C substituting for S in an isolated 2H-MoS2 monolayer biaxially stretched by 2%
functional: r2SCAN+rVV10
remark: such values missed their lab check
(-/0) CTL above the VBM: 1.17 eV
(-/0) CTL below the CBM: 0.13 eV
(0/-1) transition level referenced to vacuum: -4.85 eV